Calculated properties

r2SCAN+rVV10 gives the (10-10) surface of Zr3Ni4Si2 (P-62m) (5.4 Å film) an E<sub>vac</sub> − E<sub>F</sub> of 3.68 eV.

HSE06 hybrid DFT predicts that the (100) surface plane of Zn<sub>4</sub>CuIr<sub>3</sub> (I4/mmm) (6.3 Å thick layer) (remark: doubtful) has an E<sub>vac</sub> − E<sub>F</sub> of 4.87 eV.

BEEF-vdW predicts that the (100) surface plane of Al<sub>2</sub>Pd<sub>8</sub>Sb (C2/m) (19.8 Å thick layer) has an E<sub>vac</sub> − E<sub>F</sub> of 4.74 eV.

DFT (PBEsol) predicts that the (11-20) surface plane of NiAs-type CoSb (3.8 Å thick layer) has an E<sub>vac</sub> − E<sub>F</sub> of 4.64 eV.

HSE06 hybrid DFT gives the (010) surface plane of Al<sub>2</sub>GaNiPd<sub>2</sub>Hf<sub>3</sub> (Amm2) (6.1 Å thick layer) an E<sub>vac</sub> − E<sub>F</sub> of 4.05 eV.

DFT (PBEsol) gives the (10-10) surface of TiWP2 (P-3m1) (11.0 Å film) an E<sub>vac</sub> − E<sub>F</sub> of 4.67 eV.

DFT (PBEsol) predicts that the (100) surface plane of CuNi<sub>2</sub>Zr (I4/mmm) (5.7 Å thick layer) has an E<sub>vac</sub> − E<sub>F</sub> of 4.05 eV.

GAM predicts that the (001) surface of Ge3Te4 (C2/m) (12.4 Å film) has an E<sub>vac</sub> − E<sub>F</sub> of 4.66 eV.

r2SCAN meta-GGA predicts that the (100) surface of Ti3MoN2 (C2/m) (4.2 Å film) has an E<sub>vac</sub> − E<sub>F</sub> of 3.15 eV.

DFT (PBEsol) gives the (110) surface plane of CoRuZrHf (F-43m) (6.7 Å thick layer) an E<sub>vac</sub> − E<sub>F</sub> of 4.27 eV.

r2SCAN meta-GGA gives the (100) surface plane of SnInCu (P4/nmm) (11.2 Å thick layer) an E<sub>vac</sub> − E<sub>F</sub> of 4.35 eV.

r2SCAN meta-GGA gives the (100) surface of Ga4NAs2Sb (I-42m) (11.0 Å film) an E<sub>vac</sub> − E<sub>F</sub> of 4.93 eV.

DFT (PBEsol) predicts that the (110) surface of Ba5Ga2Bi5 (C2/m) (13.4 Å film) has an E<sub>vac</sub> − E<sub>F</sub> of 3.03 eV.

HISS+SOC predicts that the (100) surface plane of Ni<sub>5</sub>Nb<sub>3</sub>Sb<sub>5</sub> (C2) (13.8 Å thick layer) has an E<sub>vac</sub> − E<sub>F</sub> of 4.44 eV.

HSE06 hybrid DFT predicts that the (110) surface plane of Pt<sub>4</sub>CoV<sub>5</sub> (P4/mmm) (5.6 Å thick layer) has an E<sub>vac</sub> − E<sub>F</sub> of 4.65 eV.

r2SCAN meta-GGA predicts that the (100) surface of Mg2Ru2P (P4/mbm) (9.0 Å film) has an E<sub>vac</sub> − E<sub>F</sub> of 3.54 eV.

DFT (PBEsol) gives the (110) surface plane of ZnCu<sub>2</sub>Au (Pmm2) (4.3 Å thick layer) (remark: doubtful) an E<sub>vac</sub> − E<sub>F</sub> of 4.79 eV.

DFT-LDA gives the (10-10) surface plane of AlTi<sub>2</sub> (P6<sub>3</sub>/mmc) (7.8 Å thick layer) an E<sub>vac</sub> − E<sub>F</sub> of 3.95 eV.

SG4 predicts that the (001) surface plane of AgCa<sub>2</sub>N (Cmcm) (9.8 Å thick layer) has an E<sub>vac</sub> − E<sub>F</sub> of 2.66 eV.

HSE06 hybrid DFT gives the (101) surface of PdAuAl4 (P4/mmm) (3.4 Å film) (remark: doubtful) an E<sub>vac</sub> − E<sub>F</sub> of 4.27 eV.

r2SCAN meta-GGA predicts that the (10-10) surface plane of Hf<sub>2</sub>As (P-62m) (6.2 Å thick layer) has an E<sub>vac</sub> − E<sub>F</sub> of 3.78 eV.

vdW-DF-cx predicts that the (10-11) surface of Ta2N (P-31m) (10.0 Å film) has an E<sub>vac</sub> − E<sub>F</sub> of 3.08 eV.

r2SCAN meta-GGA gives a (001) film of Ti2Co7 (about 12 Å thick) (remark: doubtful) an E<sub>vac</sub> − E<sub>F</sub> of 4.71 eV.

r2SCAN meta-GGA gives the (100) surface plane of Cu<sub>2</sub>RhFe (I-4m2) (7.3 Å thick layer) an E<sub>vac</sub> − E<sub>F</sub> of 4.55 eV.